AcBrClF (space group R3m, No. 160), for T = 300 K by r2SCAN+rVV10 => a-axis lattice thermal conductivity 3.4 W/(m·K), lattice thermal conductivity along [010] 3.4 W/(m·K), lattice thermal conductivity κl in the c direction 0.68 W/(m·K)
Sr₃LaNb₃O₁₂ (space group R3, No. 146) by r2SCAN meta-GGA (remark: signs depend on the cell's orientation) => Pockels tensor component r11 -4.99 pm/V, Pockels tensor component r33 3.27 pm/V, Pockels tensor component r51 3.18 pm/V, Pockels tensor component r22 1.40 pm/V, Pockels tensor component r13 1.25 pm/V, Pockels tensor component r41 -1.14 pm/V